Calculated properties

compound  space group  functional  atomic volume [Å³/atom]
IrSCl  P3m1  DFT (LDA)  18.5
Ru4Ta2W3  P-3m1  BEEF-vdW  15.9
CHfNbSn  P6_3mc  DFT-PBEsol  16.1
O6SeSnSr  P312  r²SCAN+D3(BJ)  13.5